DFT results

Formula; Space group; Case; Functional; Result; experiment
rhombohedral AgAsS2; R-3m; -; PBE; calculated smallest direct gap 1.084 eV; AgAsS2 (phase not stated): smallest direct gap = 2.14 eV (293 K, photoconductivity spectral maximum)
trigonal HfZrCN; P3m1; +2.4% uniaxial strain along [1-100], other dimensions held; optB88-vdW; "density of states within about 0.2 eV of the Fermi level 0.324 states/eV per atom; mean Fermi velocity 5.001 10⁵ m/s; energy relative to the unstrained cell 9.847 meV/atom; uniaxial stress, positive in tension 10.48 GPa"; -
Na3As-type Na3Sb; -; +1.5% biaxial strain in the (0001) plane, other dimensions held; r2SCAN; "hole mass (harmonic mean over directions) 0.335 m_e; energy relative to the unstrained cell 2.408 meV/atom; mean in-plane stress, positive in tension 0.849 GPa"; -
Hf2Zr3TaN6; P3m1; -4.5% biaxial strain in the (0001) plane; AM05; "density of states within about 0.4 eV of the Fermi level 0.313 states/eV per atom; energy relative to the unstrained cell 94.42 meV/atom; mean in-plane stress, positive in tension -31.37 GPa"; -
tetragonal SrMg2Pb; P4/mmm; -; PBEsol+D3; calculated band gap 0.00 eV; -
hexagonal Li6CuZn; P-6m2; -; PET-OMAD-S (machine-learned potential); formation energy -0.01 eV per atom; -
hexagonal SiP2O7; P6_3/m; -; PBE; "lattice constant a 4.788 Å; lattice constant c 12.12 Å; density 2.789 g/cm³; mean distance to the nearest neighbour 1.555 Å"; SiP2O7 (AIII, monoclinic, P21/c): density = 3.046 g/cm³ (single crystal, X-ray density, X-ray diffraction)
L21 VFe2Al; -; -1.5% uniaxial strain along [001]; r2SCAN; volume 11.2 Å³ per atom; -